{"compound": "LiCoF4", "space_group": "P21/c", "system": "(010) surface, 9.6 Å film", "method": "r²SCAN+rVV10", "remark": "not the ground state", "magnetic moment [Bohr magnetons per atom]": 0.67}
{"compound": "VLi6Br7Cl", "space_group": "I4mm", "method": "r2SCAN", "magnetic moment [Bohr magnetons per atom]": 0.20}
{"compound": "MnHgSeTe", "space_group": "P3m1", "method": "PBEsol", "remark": "not the ground state", "magnetic moment [Bohr magnetons per atom]": 1.23}
{"compound": "gamma-nickel (111)", "system": "t_film = 12.0 Å", "method": "PBEsol", "magnetic moment [Bohr magnetons per atom]": 0.63}
{"compound": "CoFe", "space_group": "Cmmm", "system": "(010) surface, 16.1 Å film", "method": "RPBE", "magnetic moment [Bohr magnetons per atom]": 2.25}
{"compound": "NiFe2", "system": "(10-10) film, thickness ≈ 10 Å, indexed as {211} in the underlying cubic cell, Ru substituted for the outermost Fe", "method": "AM05", "magnetic moment [Bohr magnetons per atom]": 1.42}
{"compound": "L11 PtCo (10-10)", "space_group": "R-3m", "system": "t_film = 3.8 Å", "method": "PBEsol", "magnetic moment [Bohr magnetons per atom]": 1.21}
{"compound": "Hf2ZrMoSe4Te4", "system": "sheet", "method": "HSE06", "remark": "doubtful", "magnetic moment [Bohr magnetons per atom]": 0.04}
{"compound": "MnPdGe", "system": "(10-10) film, about 10 Å thick, with Ni for the outermost Pd", "method": "r2SCAN", "magnetic moment [Bohr magnetons per atom]": 1.29}
{"compound": "K2RhF6 (potassium hexafluororhodate(IV))", "system": "(10-10) film, thickness ≈ 10 Å, Cs substituted for the outermost K", "method": "AM05", "magnetic moment [Bohr magnetons per atom]": 0.11}
{"compound": "D022 vanadium trialuminide (100)", "space_group": "I4/mmm", "system": "t_film = 5.6 Å", "method": "PBEsol", "magnetic moment [Bohr magnetons per atom]": 0.11}
{"compound": "Al2Co", "space_group": "P-3m1", "method": "AM05", "magnetic moment [Bohr magnetons per atom]": 0.11}